Computed values

2H-vanadium diselenide | r2SCAN+rVV10 | largest spin moment on one atom 1.128 μB
Sc2Ba2P2N (I4/mmm, tetragonal) | DFT-PBEsol (remark: doubtful) | volume 25.8 Å³/atom
NaLi3Cl2I2 (C2) | DFT-r2SCAN | density 2.719 g/cm³ | mean distance to the nearest neighbour 2.512 Å | lattice constant a 13.27 Å | lattice constant b 5.929 Å | lattice constant c 6.280 Å | β of the conventional cell 114.3 °
NbPbP2O8 (C2/m, monoclinic), with the lattice vectors of BaNbP2O8 | optB86b-vdW (remark: doubtful: a missing or small moment may come from starting with too little spin, or none) | density of states within about 0.4 eV of the Fermi level 0.434 states/eV per atom
Ti4BN3 (Pm-3m, cubic), with the lattice vectors of Hf4BN3 | OFR2 | density of states within about 0.2 eV of the Fermi level 0.454 states/eV per atom
GeTe2 (P21/c), at 3 GPa | rVV10 | density of states within about 0.4 eV of the Fermi level 0.371 states/eV per atom
HfSiCSn (R3m, rhombohedral) | DFT-HSE06 | lowest optical phonon at the zone centre (negative if imaginary) 21.51 cm⁻¹
B2PSb (R3m), at 8 GPa | DFT-r2SCAN | lattice constant a 3.403 Å | lattice constant c 16.79 Å | density 5.160 g/cm³ | mean distance to the nearest neighbour 1.998 Å | shortest distance from B to its first shell of neighbours 1.897 Å | longest distance from B to its first shell of neighbours 2.249 Å
cesium indium chloride Cs2InCl5 (I4mm, tetragonal) | DFT-r2SCAN | lattice constant a 7.735 Å | lattice constant c 9.795 Å | density 3.162 g/cm³ | mean distance to the nearest neighbour 2.747 Å
Al2S3 (C2/m) | HSE06+D3(BJ) | computed band gap 3.21 eV [observed: Al2S3 (P61): band gap 4.1 eV]
CaZn3Al4 intermetallic (P4/mmm, tetragonal) | vdW-DF3-opt1 | volume 18.2 Å³/atom
AlZr4AsN2 (P-6m2, hexagonal) | SCAN | volume 16.1 Å³/atom
W2Mo3 intermetallic (Fmmm, orthorhombic) | DFT-r2SCAN | density of states within about 0.4 eV of the Fermi level 0.517 states/eV per atom
In2Ga2NSb3 (P3m1) | PET-OMAD-S (machine-learned potential) | volume 26.3 Å³/atom
ZnHgCd2Te3S (Pmm2, orthorhombic) | Stillinger-Weber (force field) | shear modulus (Hill average) 21.79 GPa | Young's modulus (Hill average) 57.34 GPa | highest zone-centre vibration of the computed cell 392.7 cm⁻¹ | Poisson's ratio (Hill average) 0.316 | longitudinal speed of sound in a polycrystal 3.585 km/s | transverse speed of sound in a polycrystal 1.861 km/s
SrCoF6 (R-3m), +2.25% uniaxial strain along [1-100] | DFT-r2SCAN | largest spin moment on one atom 3.470 μB | energy relative to the unstrained cell 0.989 meV/atom | uniaxial stress, positive in tension 0.971 GPa
1T-tin disulfide, sheared by +3% between the [11-20] and [1-100] axes | rev-vdW-DF2 | computed smallest direct gap 1.496 eV [observed: unstrained SnS2 (CdI2 type (C6), P-3m1): smallest direct gap 2.88 eV (direct transition, optical absorption)]
La2GeTiO6 (R-3, rhombohedral) | rSCAN (remark: doubtful) | hole mass (harmonic mean over directions) 0.608 m_e
Cu2Lu2Sr2Se3S3 (Cm, monoclinic) | optB88-vdW (remark: doubtful: it includes the strain energy of another functional's geometry) | formation energy -1.74 eV/atom
MnNi3Ga2 intermetallic (P-3m1, trigonal), (0001) biaxial strain, ε = +1.5% | r2SCAN+rVV10 | magnetic moment 0.77 μB/atom
Ni5AuSn6 intermetallic (R-3, rhombohedral) | r2SCAN+SOC | density of states within about 0.4 eV of the Fermi level 0.456 states/eV per atom
CsRbS (F-43m) | DFT-HSE06 (remark: without LO-TO splitting) | highest zone-center phonon 133 cm-1
calcium copper phosphide CaCu4P2 (R-3m, rhombohedral) | AM05 | volume 14.3 Å³/atom
AlGa2BP4 (I-42m, tetragonal) | DFT-PBEsol | volume 17.7 Å³/atom